crystal & symmetry & case & theory & remark & result \\
\hline
In2Ir & I4/mcm & - & r²SCAN & - & volume per atom 20.1 Å³/atom \\
SnHf2S4Se2 & P-3m1 & +1.8% shear deformation between [0001] and [1-100] & vdW-DF-cx & - & calculated band gap E_g 0.28 eV \\
Ni2ZrTiO6 & R3 & - & HSE & - & volume per atom 10.7 Å³/atom \\
AlCuNi2 & I4/mmm & - & GGA-PBEsol & - & elastic stiffness constant C13 170.0 GPa; elastic stiffness constant C33 221.6 GPa; elastic stiffness constant C44 136.0 GPa; Voigt-Reuss-Hill Poisson ratio ν_VRH 0.313; aggregate compressional wave velocity V_P 6.184 km s⁻¹; polycrystalline shear wave velocity 3.226 km s⁻¹ \\
MgAuSb & F-43m & - & r²SCAN & - & formation enthalpy -0.48 eV/atom \\
SrCu2Al & R-3m & - & GGA-PBEsol & - & formation enthalpy -0.22 eV/atom \\
ordered AlP0.25As0.75 & P-4m2 & - & PET-OMat-S (machine-learned potential) & - & volume per atom 22.8 Å³/atom \\
ordered Sn0.5Ge0.5 & P4/nmm & - & GGA-PBEsol & - & formation enthalpy 0.13 eV/atom \\
CdSnBiSb & I212121 & - & r²SCAN & without LO-TO splitting & highest-frequency Γ mode without LO–TO splitting 172 cm-1 \\
ordered Na0.5Li0.5TaS2 & P-3m1 & - & GGA-PBEsol & without LO-TO splitting & highest-frequency Γ mode without LO–TO splitting 437 cm-1 \\
AlGa3B3N7 & R3m & - & PET-OMAD-S (machine-learned potential) & - & elastic stiffness constant C44 118.5 GPa; Voigt-Reuss-Hill Poisson ratio ν_VRH 0.285; empirical Vickers hardness estimate 17.61 GPa; aggregate compressional wave velocity V_P 8.896 km s⁻¹; polycrystalline shear wave velocity 4.875 km s⁻¹; Debye temperature (elastic) 782.0 K \\
CdBe4S5 & I-4m2 & - & PET-OMAD-S (machine-learned potential) & - & Voigt–Reuss–Hill shear modulus 46.69 GPa; Young's modulus E in the Hill approximation 118.4 GPa; elastic stiffness constant C11 156.1 GPa; elastic stiffness constant C12 30.82 GPa; elastic stiffness constant C13 62.72 GPa; elastic stiffness constant C33 142.3 GPa \\